Calculated properties

[rVV10] C4H4GaI3N2 (P-1), biaxial ε_∥ = +1.6%, (001) plane (remark: doubtful: the result may have an error that comes from the set-up or the analysis): CBM effective mass = 3.52 m₀
[DFT (r2SCAN)] ordered ZnS0.5Se0.25Te0.25 (P3m1), [0001] axis strained uniaxially by +2%: CBM effective mass = 0.16 m₀
[DFT (r2SCAN)] BaLaAlS4 (P21/m): CBM effective mass = 0.71 m₀
[HSE06+D3] ordered Ga0.625Al0.375Te0.375Se0.625 (P3m1), P = 1 GPa: CBM effective mass = 0.48 m₀